DFT results

Zn₃Mg₂S₃Te₂ (R3m), uniaxially strained by +1% along [11̄00] | DFT-HSE06 | theoretical E_gap 1.5 eV